Computed values

a Ge vacancy near the interface of HfO2/SiO2 on Si0.75Ge0.25(001) strained to Si (7.3 Å into the Si0.75Ge0.25 from interface 4, the lower (001) face of Si0.75Ge0.25 against SiO2, at a site bonded to 1 Ge + 3 Si) was studied in r2SCAN meta-GGA (remark: one site in one model; a nearby site is lower; a lower state of another sort isn't counted; the defect moves or rebonds away from this site; not converged with the cell's size; the same calculation in HSE06 missed its lab check), where its effective correlation energy U (charge +1) equals 0.27 eV and its effective correlation energy U (charge 0) equals 0.30 eV.
Within TASK, As on Si's site near the interface of SiO2 on Si(001) (model 3) (1.6 Å into the amorphous SiO2 from interface 2, at a site bonded to 4 O) (remark: one site in one model; not converged with the cell's size; the same calculation in HSE06 missed its lab check) is found to have an effective correlation energy U (charge 0) of 0.52 eV.